At the PBEsol level, trigonal ordered Mg1.5Zn0.5Si0.5Ge0.5O4 (P3m1) shows a transverse elastic wave velocity in the polycrystal of 3.351 km s⁻¹ and a Debye temperature from elastic constants of 507.5 K.

At the PET-MAD-S 1.6 (machine-learned potential) level, Na3Sc3Ag6AsP5 (P3) shows a transverse elastic wave velocity in the polycrystal of 2.570 km s⁻¹ and a Debye temperature from elastic constants of 322.1 K.

According to PBEsol, SnPb5S4Se2 (Cmmm) has a transverse elastic wave velocity in the polycrystal of 2.010 km s⁻¹ and a Debye temperature from elastic constants of 224.3 K.

At the PET-OMat-S (machine-learned potential) level, cubic ordered Sn0.375Si0.125Ge0.5 (P-43m) shows a transverse elastic wave velocity in the polycrystal of 2.454 km s⁻¹ and a Debye temperature from elastic constants of 267.8 K.

At the PBE level, rhombohedral ordered NiHf0.5Ti0.5O3 (R3) shows a transverse elastic wave velocity in the polycrystal of 3.213 km s⁻¹ and a Debye temperature from elastic constants of 483.4 K.

At the MACE-MPA-0 (machine-learned potential) level, monoclinic ordered PdCd1.5Hg0.5Al (Pm) shows a transverse elastic wave velocity in the polycrystal of 1.478 km s⁻¹ and a Debye temperature from elastic constants of 183.6 K.

At the PET-OMat-S (machine-learned potential) level, monoclinic Hf2ZrCN2 (Pm) shows a transverse elastic wave velocity in the polycrystal of 3.743 km s⁻¹ and a Debye temperature from elastic constants of 537.5 K.

At the MACE-MPA-0 (machine-learned potential) level, tetragonal Na2Li4MnCl8 (I4/mmm) shows a transverse elastic wave velocity in the polycrystal of 2.442 km s⁻¹ and a Debye temperature from elastic constants of 294.9 K.

According to PET-MAD-S 1.6 (machine-learned potential), monoclinic PbSi5Ge3C3 (Cm) has a transverse elastic wave velocity in the polycrystal of 3.478 km s⁻¹ and a Debye temperature from elastic constants of 450.5 K.

At the PBEsol level, monoclinic LuInTa2O8 (P2) shows a transverse elastic wave velocity in the polycrystal of 2.683 km s⁻¹ and a Debye temperature from elastic constants of 388.8 K.

At the MACE-MPA-0 (machine-learned potential) level, MgZnRh4O8 (F-43m) shows a transverse elastic wave velocity in the polycrystal of 2.511 km s⁻¹ and a Debye temperature from elastic constants of 373.1 K.

According to PET-OMat-S (machine-learned potential), cubic Co3Au (Pm-3m) has a transverse elastic wave velocity in the polycrystal of 2.671 km s⁻¹ and a Debye temperature from elastic constants of 380.7 K.

At the PBE level, tetragonal LaYB4C4 (P4/m) shows a transverse elastic wave velocity in the polycrystal of 4.860 km s⁻¹ and a Debye temperature from elastic constants of 719.7 K.

According to rigid-ion Morse (force field), rhombohedral ScAl3O6 (R3) has a transverse elastic wave velocity in the polycrystal of 5.289 km s⁻¹ and a Debye temperature from elastic constants of 839.3 K.

According to PET-OMat-S (machine-learned potential), monoclinic ordered Cd2P3I0.5Cl0.5 (C2) has a transverse elastic wave velocity in the polycrystal of 2.171 km s⁻¹ and a Debye temperature from elastic constants of 248.8 K.

According to PBE+D3, rhombohedral ordered InAl0.5Ga0.5S3 (R3) has a transverse elastic wave velocity in the polycrystal of 2.460 km s⁻¹ and a Debye temperature from elastic constants of 303.5 K.

At the PBEsol level, orthorhombic Mg3AsP (Cmme) shows a transverse elastic wave velocity in the polycrystal of 3.686 km s⁻¹ and a Debye temperature from elastic constants of 431.7 K.

According to r2SCAN, orthorhombic RuIrPtNiAl4 (Pmmm) has a transverse elastic wave velocity in the polycrystal of 3.115 km s⁻¹ and a Debye temperature from elastic constants of 439.0 K.

At the MACE-MPA-0 (machine-learned potential) level, hexagonal Zr6CoAlGa (P-6) shows a transverse elastic wave velocity in the polycrystal of 2.639 km s⁻¹ and a Debye temperature from elastic constants of 324.6 K.

At the MACE-MPA-0 (machine-learned potential) level, orthorhombic BaSrOI2 (Ima2) shows a transverse elastic wave velocity in the polycrystal of 1.396 km s⁻¹ and a Debye temperature from elastic constants of 142.5 K.

According to EAM (force field), monoclinic Pd2PtNi12 (C2/m) has a transverse elastic wave velocity in the polycrystal of 2.513 km s⁻¹ and a Debye temperature from elastic constants of 368.8 K.

According to SevenNet-l3i5 (machine-learned potential), tetragonal Pd5Au3 (I4/mmm) has a transverse elastic wave velocity in the polycrystal of 1.747 km s⁻¹ and a Debye temperature from elastic constants of 231.0 K.

At the PET-OMat-S (machine-learned potential) level, monoclinic ordered Ta0.5Nb0.5P (Pc) shows a transverse elastic wave velocity in the polycrystal of 3.596 km s⁻¹ and a Debye temperature from elastic constants of 472.0 K.

According to Stillinger-Weber (force field), monoclinic ordered Cd0.2Zn0.8Te0.5S0.1Se0.4 (Pm) has a transverse elastic wave velocity in the polycrystal of 2.273 km s⁻¹ and a Debye temperature from elastic constants of 255.1 K.